| compound | space group | system | theory | result |
|---|---|---|---|---|
| ScAu2FeO4 | C2/m, No. 12 | (001) biaxial strain, ε = -0.5% | DFT (r2SCAN) | a-axis length 5.455 Å; cell length b 3.127 Å; lattice parameter c 12.25 Å; volumetric mass density 8.879 g/cm^3; mean nearest-neighbour distance 2.055 Å; smallest first-neighbour distance of iron 2.055 Å |
| Hf2Ti2CN3 | R3m, No. 160 | (0001) biaxial strain, ε = -1% | DFT (PBE) | a-axis length 3.112 Å; lattice parameter c 30.78 Å; volumetric mass density 9.780 g/cm^3; mean nearest-neighbour distance 2.187 Å; smallest first-neighbour distance of carbon 2.155 Å; maximum distance from C to its first-shell neighbors 2.245 Å |